Task: estimate the HSE06 result for VPtSe3Te (space group C2/m).
Answer: magnetization M 0.25 μB/atom

Q: What does HSE06 give for TaWMo4CuIr (space group No. 25)?
A: The average volume per atom is 15.2 Å^3/atom.

Q: What does r2SCAN give for MgTiBr6 (space group No. 148)?
A: The ΔEf is -1.53 eV/atom.

Q: What does LDA give for C32H30O8S2 (space group No. 2)?
A: The calculated minimum direct band gap is 0.706 eV.

Q: What does PET-OMat-S (machine-learned potential) give for Ca4NiCu3 (space group Pmm2)?
A: The ΔEf is -0.15 eV/atom.

Q: What does PBEsol give for ordered TaW0.5Mo2.5 (space group No. 139)?
A: The lowest zone-center optical phonon frequency (negative if imaginary) is 120.1 cm-1.

Task: estimate the RPA@r2SCAN result for HfPdNiAl (space group No. 216).
Answer: ΔEf -0.68 eV/atom

Q: What does OFR2 give for Y3Tl (space group No. 221) (-1.5% biaxial strain in the (111) plane)?
A: The average volume per atom is 27.2 Å^3/atom.